{"formula": "HP2-SiS2 (100) surface", "case": "terminated by half a layer of Si, with 0.5 S (out of 2 S), 1.5 S (out of 2 S), half a layer of Si and S beneath", "xc": "DFT (r2SCAN)", "occupied surface-state energy relative to the VBM [eV]": 0.20, "mean in-plane tensile surface stress [N/m]": 0.1}
{"formula": "NaSrBO3", "sg": "P21/c", "case": "(010) surface, ending in Na over O", "xc": "DFT (r2SCAN)", "occupied surface-state energy relative to the VBM [eV]": 0.36, "mean in-plane tensile surface stress [N/m]": 0.4}
{"formula": "high-pressure clinoenstatite (MgSiO3)", "sg": "C2/c", "case": "(010) surface, ending in MgO2 over MgSi2O2", "xc": "DFT (r2SCAN)", "occupied surface-state energy relative to the VBM [eV]": 0.18, "offset of the empty surface band minimum below the bulk CBM [eV]": 0.31, "mean in-plane tensile surface stress [N/m]": 1.3}
{"formula": "α-KHF2 (112) surface", "case": "F-terminated, with K2H2F2 beneath", "xc": "DFT (r2SCAN)", "occupied surface-state energy relative to the VBM [eV]": 0.21, "mean in-plane tensile surface stress [N/m]": 0.1}
{"formula": "MgCN2", "sg": "P63/mmc", "case": "(10-10) surface, ending in CN2 over 2 Mg", "xc": "DFT (r2SCAN)", "occupied surface-state energy relative to the VBM [eV]": 0.47, "mean in-plane tensile surface stress [N/m]": 0.6}
{"formula": "CsC2O2 (100) surface", "sg": "C2/m, monoclinic", "case": "Cs-terminated, with 2 O beneath", "xc": "DFT (r2SCAN)", "occupied surface-state energy relative to the VBM [eV]": 0.13, "mean in-plane tensile surface stress [N/m]": 0.3}
{"formula": "BaTaF7 (barium tantalum fluoride)", "sg": "Pa-3, cubic", "case": "(100) face, F-terminated, with F, F (out of TaF), F, Ta (out of TaF) and F beneath", "xc": "DFT (r2SCAN)", "occupied surface-state energy relative to the VBM [eV]": 1.24, "mean in-plane tensile surface stress [N/m]": -0.4}
{"formula": "Ba2RuH6", "sg": "Fm-3m", "case": "(110) surface, ending in 2 H over Ba2RuH2", "xc": "DFT (r2SCAN)", "occupied surface-state energy relative to the VBM [eV]": 0.32, "mean in-plane tensile surface stress [N/m]": 0.4}
{"formula": "KSm(SO4)2·H2O (110) surface", "sg": "P2_1/c, monoclinic", "case": "O-terminated, with KO and KH beneath", "xc": "DFT (r2SCAN)", "remark": "4f levels left out", "occupied surface-state energy relative to the VBM [eV]": 0.54, "offset of the empty surface band minimum below the bulk CBM [eV]": 0.33, "mean in-plane tensile surface stress [N/m]": 0.0}
{"formula": "SrGa2O4 (strontium gallium oxide)", "sg": "P2_1/c, monoclinic", "case": "(001) face, terminated by 3 O, with O beneath", "xc": "DFT (r2SCAN)", "occupied surface-state energy relative to the VBM [eV]": 0.98, "offset of the empty surface band minimum below the bulk CBM [eV]": 0.17, "mean in-plane tensile surface stress [N/m]": -1.3}
{"formula": "TiO2(B)", "sg": "C2/m, monoclinic", "case": "(010) face, TiO2-terminated, with TiO2 beneath", "xc": "DFT (r2SCAN)", "occupied surface-state energy relative to the VBM [eV]": 0.39, "mean in-plane tensile surface stress [N/m]": 2.4}
{"formula": "double perovskite Ba2MgWO6 (100) surface", "sg": "Fm-3m, cubic", "case": "terminated by half a layer of Ba, with O beneath", "xc": "DFT (r2SCAN)", "occupied surface-state energy relative to the VBM [eV]": 0.19, "mean in-plane tensile surface stress [N/m]": 2.5}